Computed values

With HSE06 + one-dimensional multiphonon theory, we obtain for the V_C–H_i center in 4H-silicon carbide (C k-site, spin moment 1 μB at q = +2, 0 μB at q = +1, not the ground-state structure at q = +2 but a metastable one) (remark: one charge is never the lowest (negative U); such values missed their lab check badly, and real capture can be far faster) a direct nonradiative multiphonon hole capture cross section at T = 300 K, initial charge state +1 of 2.7e-17 cm², a direct nonradiative multiphonon hole capture cross section at T = 150 K, initial charge state +1 of 5.2e-18 cm², a direct nonradiative multiphonon hole capture cross section at T = 450 K, initial charge state +1 of 5.3e-17 cm², a hole capture coefficient C_p at 300 K by direct multiphonon capture, initial charge state +1 of 2.5e-10 cm³/s and a local Arrhenius activation energy of the cross-section for capturing a hole at charge +1, near 300 K of 0.05 eV.
With r2SCAN with a full core hole, we obtain for an O atom (neighbours Ga at 1.83 Å (which has 4 O), Ga at 1.83 Å (4 O), In at 2.28 Å (6 O)) in InGaZnO4 in a low-density amorphous state at 5.24 g/cm³ (pristine, quenched model 7, 1 eV broadening, energies calibrated against the measured ZnO peak) (remark: not checked against measurements; a learned potential made the glass) an O K-edge σ_abs at peak 1 of 4 of 0.90 Mb, a peak absorption cross section at the oxygen K edge (2nd peak out of 4) of 0.96 Mb, an oxygen K-edge X-ray absorption cross section at peak 3 of 4 of 0.77 Mb and a σ_abs at the 4th of 4 O K-edge maxima of 0.46 Mb.
Calculations on the Br_i defect in fluorite calcium fluoride (at the lowest point of the migration energy curve) with DFT-r2SCAN (remark: not checked against measurements) yield a relaxation volume ΔV_rel of the -1 charge state, Fermi energy at the valence band edge of 38.3 Å3 and a ΔV_rel (q = -1, E_F = E_C) of 27.6 Å3.
With DFT-HSE06, we obtain for missing O atom near the interface of a HfO2 film on GaN(0001) (3.0 Å inside the a-HfO2 layer, measured from interface 1 with the Ga-face (0001) of GaN, site bonded to 3 Hf atoms) (remark: one site in one model; one charge is only metastable; the glass itself may hold the carrier; includes a wider rearrangement of the stack; the defect moves or rebonds away from this site; a lower structure may be missing; this method missed its lab check) a thermodynamic charge transition level ε(+2/+1) referenced to the GaN valence band maximum of 3.93 eV, an energy from the +2/+1 defect transition level up to the GaN CBM of -0.72 eV, an E_t − E_v (+2/+1), a-HfO2 of 4.83 eV and a trap depth below the conduction band of amorphous HfO2, +2/+1 transition of 0.72 eV.
With DFT-HSE06, we obtain for Pt on Mg's site in MgO in Fm-3m (charge +1, spin 1/2, about D4h symmetry, nucleus: O with 5 Mg at 2.02 to 2.11 Å and 1 Pt at 2.26 Å, 2.26 Å from the atom with the most spin, mean of 2 alike) a ¹⁷O principal hyperfine coupling constant (smallest in magnitude) of -72.4 MHz, an oxygen-17 hyperfine interaction tensor eigenvalue with the middle absolute value of -72.4 MHz, a ¹⁷O A-tensor eigenvalue of largest magnitude of -153 MHz and a core-polarization contribution to the ¹⁷O isotropic hyperfine coupling constant of 21.7 MHz.
With DFT-r2SCAN, we obtain for a Zn atom (bonded to 4 O; 3.66 Å from the defect) at an O vacancy holding two H (charge 0; as two H on metals; the missing O was bonded to 2 Ga and 1 Zn; nearest metals Ga at 1.8 Å, Ga at 1.9 Å, Zn at 2.5 Å, Ga at 2.6 Å and Zn at 3.2 Å) in a-In–Ga–Zn–O with cation ratio In:Ga:Zn = 1:3:6 (remark: such values missed their lab check; a learned potential made the glass) a ⁶⁷Zn quadrupolar coupling constant C_Q of 12.7 MHz and a quadrupolar asymmetry parameter η_Q of 0.85.
With DFT-r2SCAN, we obtain for the Be_i defect in molybdenum monocarbide in P-6m2, hexagonal a Be Bader charge of 1.46 e, a magnetic moment on the Be atom of 0 Bohr magnetons, a V_rel of 5.9 Å3 and a closest Be-C contact of 1.71 Å.
With rev-vdW-DF2, we obtain for the saddle point for F diffusing into the Si-terminated tetragonal MoSi2(112) surface (weakest-bound atom of a 4.8 atoms/nm² F adlayer (4 per supercell), between its preferred adsorption site and its preferred subsurface site in the top 2.15 Å, others still adsorbed) (remark: the highest saddle may be that of a move along the surface; the saddle leads to a state with a displaced host atom) a lower of the two F vibrational frequencies perpendicular to the path (host atoms fixed) of 53 cm^-1 and a higher frequency of the two F modes orthogonal to the reaction coordinate in a rigid host of 418 cm^-1.
Calculations on a freestanding nanowire (growth direction [10-10], diameter 1.19 nm) of cobalt in P6_3/mmc, hexagonal (periodic cell containing 46 atoms) with RPBE on rescaled PBEsol geometries (remark: this method missed its lab check on elements' work functions) yield a Φ of 4.23 eV.
With LAK ΔSCF on r2SCAN geometries, we obtain for an O atom (of a hydroxyl; neighbours Ga at 1.87 Å (which has 4 O), Zn at 2.08 Å (4 O), Zn at 2.20 Å (4 O); H at 0.974 Å; 0.97 Å from the defect) at interstitial H (charge +1; as a hydroxyl; nearest metals Zn at 2.5 Å, Ga at 2.5 Å, Zn at 2.6 Å, Zn at 2.9 Å and Zn at 3.1 Å) in amorphous ternary oxide containing gallium and zinc in a mole ratio of 1 to 2 (remark: a learned potential made the glass; without the cell's charged background, about 0.2 eV higher per unit of positive charge) an oxygen 1s core-level binding energy minus its mean value in the film without defects of 1.93 eV.
With DFT-r2SCAN, we obtain for an O atom (neighbours Ga at 2.05 Å (which has 5 O), In at 2.14 Å (5 O), In at 2.16 Å (6 O), In at 2.25 Å (4 O); 5.12 Å from the defect) at an O vacancy with one H 6.0 Å away (charge 0; as H on metal; the missing O was bonded to 1 In and 2 Ga; the metals nearest to the vacant site are In at 2.0 Å, Zn at 2.2 Å, Ga at 2.5 Å, Ga at 3.0 Å and In at 3.1 Å) in a-In–Ga–Zn–O with cation ratio In:Ga:Zn = 2:3:1 (remark: a learned potential made the glass; this form is never the stable one in HSE06) an integrated s spin density within the atom's PAW sphere of 0.008 electrons and a p spin population ρ_p inside the atom's PAW sphere of 0.060 electrons.
With DD-PBE0 on HSE06 geometries, we obtain for the Ca_Ga–Mg_Ga center in wurtzite gallium nitride (charge 0, spin 1, about C1 symmetry, nucleus: Ga with 4 N at 1.93 to 1.94 Å, 1.93 Å from the atom with the most spin) (remark: the isotropic part lacks core polarization) a Fermi contact term for ⁶⁹Ga of -48.4 MHz and a ⁶⁹Ga anisotropic hyperfine parameter b (A∥ = a + 2b) of 0.81 MHz.
Calculations on the Au_Si–Se_Si center in diamond cubic silicon in Fd-3m, cubic (charge +2, spin 1/2, about Cs symmetry, nucleus: Si with 4 Si at 2.35 to 2.36 Å, 3.74 Å from the atom with the most spin) with PBEsol on HSE06 geometries yield a Voronoi spin population of the atom of 0.021 electrons.
With r2SCAN+rVV10, we obtain for the band of the symmetric C-H stretch of CH3 bonded to N (2 modes per cell) at the reacting site after the step SiMe3(NMe2) → SiMe3* + NMe2* on bare Au(111) (1.2 nm² cell) (remark: such values missed their lab check in r2SCAN+rVV10; the real surface's full reconstruction is left out; the product may have lower forms) a harmonic wavenumber of the lowest mode in the band of 2925 cm^-1 and a harmonic frequency ω of the band's highest-frequency mode of 2932 cm^-1.
Calculations on the reaction SiHCl2* → SiCl2* + H* (decomposition of an adsorbed fragment; the group's H moves to a surface Ge atom that is bonded to its site, and its Si atom bonds to a surface Ge atom that is bonded to its site) at neighbouring atoms of two dimers in one row (Ge-SiHCl2 and Ge-H) on Ge(001) 2×1 surface without co-adsorbates (surface cell area 2.56 nm²) with RPBE//r2SCAN+rVV10 (remark: not checked against measurements; the reference surface relaxed to a lower form) yield a reaction energy, E(products) − E(reactants) of 0.32 eV and a best-site reaction energy to the product, among the sites sampled of -0.08 eV.
Calculations on an O atom (bonded to 3 In and 1 Zn; 3.97 Å from the defect) at an O vacancy holding one H (charge -1; as H on metal; the missing O was bonded to 2 In and 1 Zn; nearest metals Zn at 1.9 Å, In at 2.1 Å, In at 2.2 Å, Zn at 2.6 Å and Zn at 2.9 Å) in amorphous In-Zn oxide (In:Zn = 1:3) with DFT-r2SCAN (remark: such values missed their lab check; a learned potential made the glass; it may ionize in a larger cell; metals trap two of the electrons, and in HSE06 such forms are almost never as stable as charge +1) yield a NQCC C_Q for ¹⁷O of -1.62 MHz and a quadrupolar asymmetry parameter η_Q of 0.46.
Calculations on the Mg_B–V_N center in boron nitride in F-43m, cubic (charge +1, spin 1/2, about C3v symmetry, nucleus: B with 3 N at 1.48 to 1.49 Å, with the most spin, mean of 3 alike) with PBEsol on HSE06 geometries yield an isotropic hyperfine parameter a for ¹¹B of 7.27 MHz, a ¹¹B anisotropic hyperfine constant b (A∥ = a + 2b) of 9.77 MHz, a boron-11 quadrupole coupling constant (QCC) of 3.05 MHz and a Voronoi spin population of the atom of 0.154 electrons.
With PBEsol on r2SCAN geometries, we obtain for the Be_Ir defect in iridium oxide in P4_2/mnm, tetragonal (remark: not checked against measurements) a defect formation energy of dissolved Be, chemical potentials fixed by bulk Be and bulk Ir of -2.48 eV.
Calculations on an O atom (bonded to 1 In, 1 Ga and 1 Zn at 1.83 to 2.08 Å) in a-In–Ga–Zn–O with cation ratio In:Ga:Zn = 1:2:1 (defect-free quenched configuration #6) with r2SCAN with semicore states (remark: such values missed their lab check; a learned potential made the glass) yield a NQCC C_Q for ¹⁷O of 6.19 MHz.
With RPBE//rev-vdW-DF2, we obtain for Ni(acac)2 adsorbed on Al/Ni-terminated NiAl(110) precovered with 11.0 H per nm² (1.64 nm² cell, acac: acetylacetonate) (remark: the same calculation in rev-vdW-DF2 missed its lab check on clean surfaces) a ΔE_ads (negative for stable adsorption) of 0.30 eV and an adsorption energy penalty vs. the clean surface (positive = weaker binding) of 0.23 eV.
With r2SCAN+rVV10, we obtain for the reaction Si-H + H2S → Si-SH + H2 of one molecule with one Si-H bond in hydrogenated amorphous silicon, with 10% H (modelled as H12Si108) (at one 1.5 Å bond picked for a low product, with the attacked Si bonded to 1 H and 3 Si, and the leaving H to 1 Si) (remark: a learned potential made the glass; other bonds change too; some cells of the glass have a lower form) a ΔZPE of the pre-reaction complex (vs. free molecule + bare glass) of 0.07 eV.
With DFT-HSE06, we obtain for diffusion of interstitial chromium in ferroelectric orthorhombic hafnium oxide (path: the lowest for long-range travel along one line, charge 0) (remark: a change of spin could lower the barrier; not checked against measurements) a migration energy of 2.25 eV and an activation volume for migration (positive when the barrier increases with pressure) of 7.0 Å3.
Calculations on an isolated pair of neutral Os and Tl atoms (lowest electronic state found, relative to the separate atoms) with scalar-relativistic ωB97M-V (remark: not checked against measurements) yield an energy relative to the separated atoms at R = 0.45 Å of 8064.2 eV, an energy relative to the separated atoms at R = 0.5 Å of 5591.4 eV, an energy relative to the separated atoms at R = 0.6 Å of 2892.9 eV, an energy relative to the separated atoms at R = 0.7 Å of 1614.1 eV, an energy relative to the separated atoms at R = 0.8 Å of 940.4 eV and an energy relative to the separated atoms at R = 0.9 Å of 566.6 eV.
With RPBE//r2SCAN+rVV10, we obtain for the etch step (*N)2(*NH)HfF + HCl(g) → (*N)2HfClF···*NH2 (HCl adding across the Hf-N back bond (to *NH); Hf in place of the reacting Si atom; the site also has a dative bond to *NH) on β-Si3N4(0001) with 6.0 NH2 and 6.0 NH per nm² (1.50 nm² cell) (remark: not checked against measurements) a reaction energy from separated reactants to product of -0.69 eV.
With DFT-r2SCAN, we obtain for an extra Co atom in amorphous Hf2Si2O5N2 (charge +1, mean over cells' lowest sites) (remark: this method missed its lab check; a learned potential made the glass) a shortest Co–X distance (X = any atom) of 2.00 Å.
With PBE0-D3(BJ)//ωB97X-D3(BJ), we obtain for the gas-phase protolysis Ru(CH2CHCH2)2(cod) + HI → Ru(CH2CHCH2)(cod)I + CH3CHCH2 (cod: 1,5-cyclooctadiene) (remark: the same calculation in ωB97M-V missed its lab check on activation energies) a singlet TS enthalpy at 298 K with respect to the isolated reactants (step 1 of 2) of 22.7 kJ/mol.
With rev-vdW-DF2//r2SCAN+rVV10, we obtain for the etch step (*O)SiF3 + CH3F(g) → *OCH3 + SiF4(g) (CH3F breaking the last Si-O back bond; once the site has reacted with 2 HF) on amorphous SiO2 with an areal fluorine density of 4.1 atoms/nm² (surface Si with pre-reaction bonds to F of 1.56, 1.57 and 1.57 Å and to O of 1.60 Å, of which the 1.60 Å one breaks, lateral cell area 1.45 nm²) (remark: r2SCAN+rVV10 missed its lab check on barriers; one patch of a glass that a learned potential made; one site of one small amorphous model; the surface is metastable, as it has a lower form) an activation energy from the adsorbed state of 2.74 eV, a ΔE_TS vs. isolated reactants of 2.39 eV and a reverse barrier from the adsorbed products of 2.43 eV.
Calculations on the reaction C=C + HCl → C(Cl)-CH of one molecule with one C=C bond in hydrogenated amorphous carbon (a-C:H) with 36% H (modelled as C96H54) (at one 1.32 Å bond picked as typical, with the attacked C bonded to 3 C, and the double bond's other C to 3 C at angles of 116° and 126° to the bond, at the transition state) with r2SCAN+rVV10 (remark: the glass is a bond-switching model) yield an imaginary-mode wavenumber with the rest of the host held rigid of 101 cm^-1, a distance from the attacked C to the double bond's other C of 1.49 Å, a C–Cl_mol distance at the attacked C of 2.26 Å, a distance d(Cl–H) between the molecule's Cl and the H being transferred of 2.09 Å and a distance from the double bond's other C to the transferred H of 1.08 Å.
With r2SCAN+rVV10, we obtain for a short-circuited Re(0001)/Hf0.5Zr0.5O2(111)/Re(0001) capacitor with a polar Pca2_1 film (6 cation monolayers, chemically ordered, hcp Re epitaxially strained to the ferroelectric, atomically sharp interfaces, monodomain, P referenced to the Fm-3m fluorite phase) (remark: not checked against measurements) a minor principal strain imposed on the electrode to fit the film (positive in tension) of -2.1 % and a max. principal electrode strain for lattice matching to the film (tensile > 0) of 0.5 %.
With optB88-vdW//rev-vdW-DF2, we obtain for atomic I adsorbed on Si-terminated CoSi2(111) precovered with 2.7 Me-amd per nm² (1.49 nm² cell, Me-amd: N,N'-dimethylacetamidinate) (remark: the same calculation in rev-vdW-DF2 missed its lab check on clean surfaces; the layer rearranges into a lower form than its reference; the layer has a lower arrangement that the search missed) a ΔE_ads (negative for stable adsorption) of -2.87 eV.
Calculations on an O vacancy (charge +1; the missing O was bonded to 1 Ga and 3 Zn; nearest metals Ga at 1.7 Å, Zn at 2.0 Å, Zn at 2.6 Å, Zn at 2.8 Å and Ga at 3.2 Å) in amorphous ternary oxide containing gallium and zinc in a mole ratio of 1 to 5 with DFT-HSE06 (remark: not checked against measurements; a learned potential made the glass) yield a relative energy referenced to the average of the two adjacent charge states (if positive, not stable at any Fermi level) of 0.70 eV.
With r2SCAN with semicore states, we obtain for an In atom (bonded to 6 O at 2.07 to 2.51 Å) in a-In–Ga–Zn–O with cation ratio In:Ga:Zn = 3:2:1 (defect-free quenched configuration #4) (remark: such values missed their lab check, which had only other elements; a learned potential made the glass) a QCC C_Q for In-115 of -347 MHz.